Task: estimate the B3LYP-D4/C-PCM result for the second transition structure along the aqueous reaction pathway for water-induced Si–Ge scission in SiGe modeled as a Si(GeH₃)(OH)₂-GeH₃ cluster (3 further explicit waters, in pure water, associative path; at this point: Si-Ge breaks).
Answer: Si-Ge distance (bond to the leaving group) 2.975 Å and magnitude of the imaginary frequency 87 cm-1

Q: What does r²SCAN+rVV10 give for the etch step (*Ge)3GeCl + H2O(g) → (*Ge)3Ge(OH) + HCl(g) (H2O replacing Cl) on Ge(111) with a single chlorine atom chemisorbed on each first-layer germanium atom (1.25 nm² cell)?
A: The zero-point correction to the activation barrier (from the adsorbed state) is -0.05 eV, the zero-point correction to the transition-state energy (relative to the separated reactants) is -0.03 eV, the zero-point correction to the adsorption energy before reaction is 0.03 eV and the zero-point correction to the reaction energy (from the separated reactants to the separated products) is -0.07 eV.

Q: What does RPBE on rescaled r²SCAN geometries give for one oxygen atom introduced into the amorphous Ta₅₀Si₂₀N₃₀ structure (in one cell, at the highest saddle of the easiest endless path, with nearby atoms Ta 2.02, Ta 2.17, Ta 2.27 Å away, without zero-point energy) (remark: not checked against measurements; for H in metallic glasses such barriers are mostly above the measured ones; a learned potential made the glass)?
A: The activation energy of permeation (per atom, from triplet O2 gas) is -0.97 eV.

Q: What does r²SCAN-D4//ωB97X-D3(BJ) give for the gas-phase dissociative electron attachment e⁻ + InHEt2 → InHEt + C2H5⁻ (remark: not checked against measurements)?
A: The thermochemical threshold energy at 0 K is 2.60 eV.

Task: estimate the r²SCAN on HSE06 geometries result for a Ni interstitial in m-HfO₂ (charge +1, spin 1/2, about Ci symmetry, nucleus: Hf with 7 O at 2.04 to 2.25 Å, 3.78 Å from the atom with the most spin, mean of 2 alike).
Answer: net spin on the atom (in its Voronoi cell) 0.003 electrons

Q: What does CCSD(T)//PBE0-D3(BJ) give for the gas-phase reaction TaEtCl4 → TaHCl4 + C2H4 (remark: not checked against measurements; the saddle lies below the separated products)?
A: The activation enthalpy at 298 K (one step) is 102.6 kJ/mol.

Task: estimate the RPBE result for Li on a lattice site in Mo (remark: the same calculation in PBEsol missed its lab check).
Answer: isotropic principal value of the elastic dipole (positive if it expands the crystal) -4.1 eV

Task: estimate the r²SCAN ΔSCF on r²SCAN+rVV10 geometries result for a C atom (bonded to 3 H and C; one of 2 alike) of intact adsorbed AlMe2(OiPr) on amorphous InGaZnO4 with 6.9 OH per nm² (coverage 0.86 per nm²) (remark: its lab check passed, but had no case like this; one small patch, and a learned potential made the glass; the surface is metastable, as it has a lower form; a bond of the surface opens).
Answer: core-level C 1s binding energy (from the vacuum level of the adsorbate-free surface, calibrated to one measured line) 289.42 eV

Q: What does HSE give for interstitial oxygen in amorphous indium gallium zinc oxide (In:Ga:Zn = 1:4:1) (at a site where it rests at charge 0 as a peroxide ion, with O bonded to Ga at 2.03 Å, Ga at 2.10 Å, and O bonded to Zn at 2.03 Å, In at 2.17 Å, In at 2.25 Å) (remark: a learned potential made the glass; not checked against measurements, and a related check on crystals missed; the RPA puts such levels lower in energy; one site in one model)?
A: The transition level below conduction band (0/-2) is 1.48 eV.

Q: What does r²SCAN+rVV10 give for the band of the wag of NH2 bonded to Al (one mode per cell) at the reacting site after the step N-H* + HfCl4 → N-HfCl3* + HCl on AlN(101̄0) with 1 ML NH₂ atop surface Al and 1 ML H atop surface N (one per site) (0.9 nm² cell) (remark: noisy force constants; the product may have lower forms; less sure, as it couples to atoms that were held)?
A: The harmonic wavenumber is 480 cm-1 and the harmonic wavenumber with D in place of H is 353 cm-1.

Q: What does HSE give for Au on a lattice site in Si (charge 0, spin 1/2, about C1 symmetry, nucleus: Si with 3 Si at 2.33 to 2.38 Å and 1 Au at 2.44 Å, 3.97 Å from the atom with the most spin) (remark: not the lowest state that a search found; the ground state is unsure)?
A: The net spin on the atom (in its Voronoi cell) is 0.175 electrons, the net s spin on the atom (in its PAW sphere) is 0.009 electrons, the net p spin on the atom (in its PAW sphere) is 0.066 electrons and the net d spin on the atom (in its PAW sphere) is 0.002 electrons.

Q: What does r²SCAN+rVV10 give for an N atom (bonded to C and N) of intact adsorbed 1,2,4-triazole on amorphous SiO₂ after drying, with 1.4 free OH/nm² and exposed, strained Si centers (coverage 0.69 per nm²) (remark: one small patch, and a learned potential made the glass; the surface is metastable, as it has a lower form)?
A: The bond length N-C is 1.31 Å, the bond length N-N is 1.36 Å and the height above the adsorbate-free surface's top heavy atom is 1.9 Å.

Task: estimate the r²SCAN result for H at a vacancy trap on the Ir sublattice of IrAl [Pm3̄m, #221] (remark: not checked against measurements; the real crystal is probably full of vacancies, unlike this ideal one).
Answer: log10 of the vacancies per host atom needed to trap half of the H (100 °C) -13.5, log10 of the vacancies per host atom needed to trap half of the H (400 °C) -7.7 and log10 of the vacancies per host atom needed to trap half of the H (800 °C) -5.0

Q: What does optB88-vdW//r²SCAN+rVV10 give for tricarbonyl(trimethylenemethane)ruthenium adsorbed on a full inhibitor layer of CF3COOH (bound by CF3COOH + NH2* → C2O2F3* + NH3; 3.4 per nm²) on a-Si₃N₄ with 4.3 NH₂/nm² and 4.3 NH/nm² (1.16 nm² cell) (remark: not checked against measurements; one patch of a glass that a learned potential made; the slab has a lower form)?
A: The molecular adsorption energy (negative if bound) is -0.74 eV.

Task: estimate the r²SCAN + Boltzmann transport with electron-phonon scattering result for LiMg2Tl [Fm-3m] (remark: this method missed its lab check on Hall coefficients for a constant mean free path; the lattice has imaginary phonons at 295 K in one or more functionals).
Answer: ordinary weak-field Hall coefficient at 295 K (negative if electron-like) 8.85 ×10⁻¹⁰ m³/C and phonon-limited Hall mobility at 295 K 31 cm²/(V s)

Task: estimate the r²SCAN result for an O atom (bonded to 2 In and 1 Zn; to 3 In and 1 Zn without the defect; 2.52 Å from the defect) at an O vacancy holding two H (charge +2; as one H on metal and a hydroxyl; the missing O was bonded to 1 In, 1 Ga and 2 Zn; nearest metals Ga at 1.8 Å, Zn at 2.1 Å, In at 2.5 Å, Zn at 2.9 Å and Zn at 3.5 Å) in amorphous In-Ga-Zn oxide (In:Ga:Zn = 4:2:3) (remark: such values missed their lab check; a learned potential made the glass).
Answer: quadrupole coupling C_Q of ¹⁷O 4.91 MHz and field-gradient asymmetry η 0.17

Q: What does rev-vdW-DF2//r²SCAN+rVV10 give for the reaction [C4H9O3P]H* + Ru(EtCp)2 → [C4H9O3P]Ru(EtCp)* + EtCpH (Ru(EtCp)2 = bis(ethylcyclopentadienyl)ruthenium) at a full inhibitor layer of butylphosphonic acid (bound by BuPO3H2 + OH* → PC4H10O3* + H2O; 5.6 per nm²) on Cu₂O(100) with 5.6 bridging OH/nm² (model of native copper oxide) (1.43 nm² cell) (remark: not checked against measurements; a surface atom is drawn up, over an unknown barrier; crowded by its periodic images; from a constrained structure, not a true saddle)?
A: The activation barrier (from the adsorbed state) is 8.49 eV.

Q: What does HSE06 (partly with r²SCAN force constants) + T-matrix and Boltzmann transport give for Be incorporated on the B sublattice in c-BN (charge -1, no free-carrier scattering) (remark: the same calculation in r2SCAN missed its lab check on dopants that give free carriers; the defect's scattering is probably a little low)?
A: The threshold defect concentration (lowering the lattice thermal conductivity at 300 K by 10%) is 6.6e+19 cm⁻³.

Q: What does r²SCAN+rVV10 give for t-Hf₀.₅Zr₀.₅O₂ (P42/nmc) (clamped to the polar phase's (011) plane at -3% biaxial strain, in its own lowest orientation, one quasi-random Hf16Zr16O64 cell) (remark: not checked against measurements; the tetragonal cell is distorted, and is tetragonal only on average)?
A: The shortest edge of the pseudocubic cell is 5.093 Å, the middle edge of the pseudocubic cell is 5.134 Å and the longest edge of the pseudocubic cell is 5.376 Å.

Q: What does RPBE//rev-vdW-DF2 give for the reaction Ni(PF3)4* → Ni(PF3)3* + PF3* on Al/Ni-terminated NiAl(110) precovered with 4.9 Al(CH3) per nm² (1.64 nm² cell) (remark: any barrier to entering the layer is left out; only an estimate, as no saddle converged)?
A: The energy of the transition state relative to the gas-phase reactant is 2.24 eV.

Q: What does r²SCAN+rVV10 give for monoclinic ZrO₂, space group P21/c, with Si substituted on 6.25% of the cation sublattice (clamped to the polar phase's (001) plane at -2% biaxial strain, in its own lowest orientation, one quasi-random Zr30Si2O64 cell) (remark: the monoclinic phase is strongly distorted)?
A: The mean Bader charge of Si is 3.29 e, the mean Bader charge of Zr is 2.68 e and the mean Bader charge of O is -1.36 e.

Task: estimate the optB86b-vdW result for a 5-layer stack of WS2 in AbA BcB CbC BcB CbC stacking (sites lettered from the bottom, anions in capitals) (remark: not checked against measurements).
Answer: mean electrostatic potential at layer 2's atoms minus layer 1's (from the bottom) -49.8 mV, mean electrostatic potential at layer 3's atoms minus layer 2's (from the bottom) -0.8 mV, mean electrostatic potential at layer 4's atoms minus layer 3's (from the bottom) -0.1 mV and mean electrostatic potential at layer 5's atoms minus layer 4's (from the bottom) -7.2 mV

Task: estimate the r²SCAN+rVV10 result for a wurtzite-phase Al₀.₆₇Sc₀.₃₃N (0001) layer between two grounded Si-terminated NiSi₂ (111) contacts (8 cation planes thick, ordered alloy with zigzag chains of the rarer cation, fluorite-type NiSi2 strained to fit the film, abrupt single-domain model, polarized from bottom to top, with one N moved from the film's outermost layer into the electrode at the bottom interface, one per 83 Å², neutral cell) (remark: not checked against measurements; an electrode reconstructed; the defect is spread over several sites).
Answer: energy to move that N into the electrode 2.96 eV, number of electrons that the defect gives the bottom electrode's own atoms (Bader) -1.43, number of electrons that the defect gives the top electrode's own atoms (Bader) 0.00, Bader charge of the moved N -2.18 e and depth of the moved N past the electrode's first metal plane 0.79 Å

Q: What does RPBE//rev-vdW-DF2 give for the surface reaction SiI₂N(C(CH₃)(NCH₃))(CH₃)(ads) → Me-amd(ads) + SiI₂(ads) on RuSi(110) (CsCl structure type, Ru/Si termination) (Me-amd: N,N'-dimethylacetamidinate) (remark: not checked against measurements)?
A: The reaction energy (each species adsorbed separately) is 0.47 eV.

Q: What does r²SCAN on HSE06 geometries give for a C interstitial next to B incorporated on the C sublattice in 4H-SiC (4H polytype, charge 0, spin 1/2, on the quasi-cubic site of C, about Cs symmetry, nucleus: C with 1 B at 1.39 Å and 2 Si at 1.77 Å, with the most spin) (remark: this charge is never the stable one)?
A: The net spin on the atom (in its Voronoi cell) is 0.460 electrons.

Task: estimate the r²SCAN result for polar orthorhombic ZrO₂ whose cation sites are 3.12% Al and 3.12% Ga, with 1.56% of the O sites vacant to compensate (stress-free, one quasi-random Zr30AlGaO63 cell, single domain, axis 1 the long one and 3 along the polarization as counted from fluorite) (remark: not checked against measurements).
Answer: elastic constant C11 301 GPa, elastic constant C22 374 GPa, elastic constant C33 387 GPa, elastic constant C23 129 GPa, elastic constant C13 93 GPa and elastic constant C12 118 GPa

Task: estimate the transition-state theory on r²SCAN+rVV10 result for the reaction HfCp2Cl2 → C10H9Cl2Hf* + H* (by C-H scission; HfCp2Cl2 = dichlorobis(cyclopentadienyl)hafnium) at a full inhibitor layer of (dimethylamino)trimethylsilane (bound by SiMe3(NMe2) → SiC5H14N* + ½ H2; 2.0 per nm²) on W (110), bare (1.48 nm² cell, gas at 10 Pa) (remark: not checked against measurements; from a constrained structure, not a true saddle; the inhibitors move aside, over an unknown barrier; the top may be a constrained point on the way into the layer; with estimated vibrations).
Answer: Arrhenius activation energy of the reaction from the adsorbed state (250 °C) 0.60 eV, log10 of the prefactor of the reaction from the adsorbed state in s⁻¹ (250 °C) 12.1, log10 of the rate constant of the reaction from the adsorbed state in s⁻¹ (250 °C) 6.2, log10 of the reverse rate constant in s⁻¹ (250 °C) -2.7 and log10 of the reaction probability per collision (250 °C) -7.1

Q: What does optB88-vdW//rev-vdW-DF2 give for splitting of CH₃N(C)CH₂CO* into co-products CH₃N(C)CH₂* and CO* on the (111) face of nickel (remark: not checked against measurements)?
A: The reaction energy (each species adsorbed separately) is -0.40 eV.

Q: What does HSE06 on r²SCAN geometries give for a Zn atom (neighbours O at 1.94, 1.95 and 1.96 Å; H at 1.69 Å; nearest metal In at 2.90 Å; 1.69 Å from the defect) at an O vacancy holding one H (charge +1; as H on metal; the missing O was bonded to 3 In and 1 Zn; nearest metals Zn at 1.8 Å, In at 2.2 Å, In at 2.4 Å, In at 2.6 Å and In at 3.2 Å) in amorphous In-Ga-Zn oxide (In:Ga:Zn = 2:1:2) (remark: such values missed their lab check; a learned potential made the glass; the sign means little, as η is near 1)?
A: The quadrupole coupling C_Q of ⁶⁷Zn is 16.7 MHz and the field-gradient asymmetry η is 0.92.

Task: estimate the r²SCAN+rVV10 result for the reaction Ru(EtCp)2 → C14H17Ru* + H* (by C-H scission; Ru(EtCp)2 = bis(ethylcyclopentadienyl)ruthenium) at a full inhibitor layer of HCOOH (bound by HCOOH → CHO2* + ½ H2; 6.7 per nm²), less one molecule per cell, on Cu (111), bare (1.48 nm² cell) (remark: not checked against measurements; an unconfirmed saddle).
Answer: transition-state energy (relative to the separated reactants) 0.80 eV, activation barrier (from the adsorbed state) 1.77 eV and shift of the transition-state energy by the inhibitor (inhibited less uninhibited surface, each at its best site) 0.84 eV

Task: estimate the ωB97M-V//ωB97X-D3(BJ) result for Co(SiH₃)(CO) → Co(SiH₃) + CO (gas phase) (remark: not checked against measurements).
Answer: bond dissociation energy at 0 K 1.13 eV

Q: What does HSE06 on r²SCAN geometries give for an O atom (neighbours Ga at 1.88 Å (which has 5 O), Zn at 2.06 Å (4 O), Zn at 2.07 Å (4 O), In at 2.21 Å (6 O); H at 2.21 Å; 2.21 Å from the defect) at interstitial H (charge 0; as H on metal; nearest metals Zn at 1.8 Å, Zn at 1.9 Å, In at 2.0 Å, Zn at 2.4 Å and Ga at 3.2 Å) in amorphous phase of In-Ga-Zn-O with 2:1:1 cation stoichiometry (remark: a learned potential made the glass; this form is never the stable one in HSE06)?
A: The net s spin on the atom (in its PAW sphere) is 0.006 electrons and the net p spin on the atom (in its PAW sphere) is 0.101 electrons.